Task: estimate the HSE06 on r2SCAN+rVV10 geometries result for Li-In co-doped wurtzite ZnO with 8.33% Li and 8.33% In on the cation sites (stress-free, Zn40Li4In4O48 SQS supercell, one configuration) (remark: this method missed its lab check).
Answer: calculated E_gap (counting any defect levels) 2.12 eV

Task: estimate the r²SCAN result for the polar Pca2₁ phase of ZrO2 with 3.12 cat.% Sr and compensating vacancies on 1.56% of O sites ((001) film, +1% epitaxial strain, one Zr31SrO63 SQS supercell) (remark: not checked against measurements).
Answer: calculated E_gap (counting any defect levels) 3.97 eV